Computed values

Compound, Symmetry, System, Functional, Remark, Result
gas-phase dissociative electron attachment e⁻ + GaCl3(NCMe) → GaCl2(NCMe) + Cl⁻, -, NCMe: acetonitrile, B2GP-PLYP-D3(BJ)//ωB97X-D3(BJ), not checked against measurements, thermodynamic threshold (T = 0 K) 0.94 eV
reaction CO* → C* + O* on Si-terminated MnP-type RhSi(011) (axes b < a < c), -, -, harmonic transition-state theory on rev-vdW-DF2, this method missed its lab check on barriers; a much lower path may exist, "log10 of the forward rate constant in s⁻¹ at 200 °C -13.8; log10 of the forward rate constant in s⁻¹ at 300 °C -9.2; log10 of the forward rate constant in s⁻¹ at 400 °C -6.0; log10 of the reverse rate coefficient in s⁻¹ per surface site at 300 °C, for unit coverages of the reacting species 4.9; common logarithm of the reaction probability per molecule striking the surface from the gas at 300 °C -14.5"
"SiHMe3 adsorbed on bare cubic TaN(100), distorted", -, "coverage 0.65 per nm², reacted: split into SiC3H9 (on N) and H (on Ta), 1 Si-H bond opened", rev-vdW-DF2, "the same calculation in r2SCAN+rVV10 missed its lab check; the thin slab distorts; the surface is metastable, as it has a lower form; other products may be lower", energy change on reactive adsorption of the gas-phase molecule (negative if exothermic) -1.05 eV
orthorhombic YNi4Si, Cmmm, "top surface (101), transport within that plane at right angles to [10-1], monocrystalline, completely diffuse boundary scattering, cell chosen with a < b", r2SCAN + a Boltzmann size-effect model, not checked against measurements; its bulk resistivity comes from a calculation that missed its lab check, electrical resistivity at T = 295 K for a square cross-section interconnect line with 5 nm width 29.4 μΩ-cm; electrical resistivity at T = 295 K for a square cross-section interconnect line with 10 nm width 20.4 μΩ-cm; electrical resistivity at T = 295 K for a square cross-section interconnect line with 20 nm width 15.9 μΩ-cm
polar orthorhombic (Pca21) HfO2 with Eu on 12.5% of the cation sites and compensating vacancies on 3.12% of the O sites, -, "stress-free, one quasi-random Hf28Eu4O62 cell, single domain, axis 1 the long one and 3 along the polarization as counted from fluorite", HSE06, not checked against measurements, stiffness matrix element C11 314 GPa; stiffness matrix element C22 379 GPa; stiffness matrix element C33 382 GPa; stiffness matrix element C23 129 GPa; stiffness matrix element C13 100 GPa; stiffness matrix element C12 132 GPa
gaseous BBr3(SMe2)⁺, -, "doublet, in loosely held pieces, cation of: tribromo(dimethyl sulfide)boron", ωB97X-D3(BJ), DFT may falsely share the charge between the ion's pieces, shortest B–Br interatomic distance 1.859 Å; distance between B and S 3.733 Å
sinoite (Si2N2O), -, "V_N–H_i center, charge -1, spin 1/2, about C1 symmetry, nucleus: Si with 1 O at 1.65 Å, 2 N at 1.75 to 1.77 Å and 1 Si at 2.52 Å, 3.11 Å from the atom with the most spin", PBEsol on HSE06 geometries, this charge is never the stable one, spin-up minus spin-down electron count in the atom's Voronoi cell 0.141 electrons
gaseous OsF4, -, name: osmium tetrafluoride, CCSD(T)//ωB97X-D3(BJ), not checked against measurements; a ground state's spin is unsure, IE_ad 11.36 eV; vertical electron affinity EA_v 3.93 eV; adiabatic electron affinity 4.05 eV
trigonal Ni2Al3, P-3m1, "Ni_Al, Wyckoff multiplicity 2, site symmetry 3m.", r²SCAN, -, relaxation volume in a 135-site supercell -3.5 Å3; Bader net charge of the nickel atom in the antisite defect -0.55 e
parallel-stacked bilayer BN sliding from the Ab Bc to the Ab Ca configuration, -, "under a normal load of 4 GPa, stacking sequence read from the bottom, uppercase = anion", LDA, the same calculation in r2SCAN+rVV10 missed its lab check, shear domain-wall width w from the Frenkel-Kontorova (FK) model 4.41 nm
reaction Ni(iPr-amd)* → Ni* + iPr-amd* on Ni/Si-terminated NiSi(111), -, "iPr-amd: N,N'-diisopropylacetamidinate", harmonic transition-state theory on RPBE//rev-vdW-DF2, DFT didn't follow the whole path, "log10 of the forward rate constant in s⁻¹ at 200 °C -1.6; log10 of the forward rate constant in s⁻¹ at 300 °C 0.9; log10 of the forward rate constant in s⁻¹ at 400 °C 2.6; log10 of the reverse rate coefficient in s⁻¹ per surface site at 300 °C, for unit coverages of the reacting species 4.3"
gaseous Sn(OH)⁻, -, "triplet, anion of: hydroxotin", PBE0-D3(BJ)//ωB97X-D3(BJ), "the singlet is spin-contaminated, so the true gap is probably about twice this", E(singlet) − E(triplet) 0.20 eV